Calculated properties

Within r²SCAN, Ir-193 Mossbauer data on Ir$_{2}$ScY [Cmmm, orthorhombic] is found to have an Ir Mössbauer shift δ (w.r.t. Ir metal) of 1.18 mm/s. Ir-193 Mossbauer data on Ir$_{2}$RhY$_{3}$ [P4/mmm, tetragonal] was studied in r²SCAN, where its Ir Mössbauer shift δ (w.r.t. Ir metal) equals 1.44 mm/s. Within r²SCAN, Ir-193 Mossbauer data on GaIrRh$_{6}$ [P4/mmm, tetragonal] is found to have an Ir Mössbauer shift δ (w.r.t. Ir metal) of 0.74 mm/s. Within r²SCAN, Ir-193 Mossbauer data on GaCuIrNi [Pmmm, orthorhombic] is found to have an Ir Mössbauer shift δ (w.r.t. Ir metal) of -0.37 mm/s. Within r2SCAN+rVV10, the 193Ir Mössbauer spectrum of KMgIrCl6 [P-31c] is found to have an Ir Mössbauer shift δ (w.r.t. Ir metal) of -2.04 mm/s. Within r²SCAN, Ir-193 Mossbauer data on Ir$_{2}$Rh$_{4}$Fe$_{3}$ [C2/m, monoclinic] is found to have an Ir Mössbauer shift δ (w.r.t. Ir metal) of 0.63 mm/s. Within r²SCAN, the 193Ir Mössbauer spectrum of ZrIrPtZn [I-4m2] is found to have an Ir Mössbauer shift δ (w.r.t. Ir metal) of 0.20 mm/s. Ir-193 Mossbauer data on Ga$_{2}$IrY$_{8}$ [C2/m, monoclinic] was studied in r²SCAN, where its Ir Mössbauer shift δ (w.r.t. Ir metal) equals 2.51 mm/s. Within r²SCAN, the 193Ir Mössbauer spectrum of Ti5IrGa2 [I4/mmm] is found to have an Ir Mössbauer shift δ (w.r.t. Ir metal) of 1.87 mm/s. Within r²SCAN, Ir-193 Mossbauer data on In$_{8}$Ir$_{4}$Sr [I4/mmm, tetragonal] is found to have an Ir Mössbauer shift δ (w.r.t. Ir metal) of -1.25 mm/s. Ir-193 Mossbauer data on IrHoSi$_{3}$ [I4mm, tetragonal] was studied in r²SCAN, where its Ir Mössbauer shift δ (w.r.t. Ir metal) equals 0.83 mm/s. Within r²SCAN, the 193Ir Mössbauer spectrum of ScTiCoIr [F-43m] is found to have an Ir Mössbauer shift δ (w.r.t. Ir metal) of 2.21 mm/s and a QS(Ir) of 0.00 mm/s. Ir-193 Mossbauer data on Sn$_{3}$Pd$_{2}$IrLa$_{3}$ [P-62m, hexagonal] was studied in r²SCAN, where its Ir Mössbauer shift δ (w.r.t. Ir metal) equals -0.11 mm/s. Within r²SCAN, Ir-193 Mossbauer data on Al$_{5}$IrCr [P4/mmm, tetragonal] is found to have an Ir Mössbauer shift δ (w.r.t. Ir metal) of 0.77 mm/s. The 193Ir Mössbauer spectrum of K4RhIr3S8 [R-3m] was studied in r²SCAN, where its Ir Mössbauer shift δ (w.r.t. Ir metal) equals -0.79 mm/s. The 193Ir Mössbauer spectrum of Y3Ir2Au [P4/mmm] was studied in r²SCAN, where its Ir Mössbauer shift δ (w.r.t. Ir metal) equals 1.51 mm/s.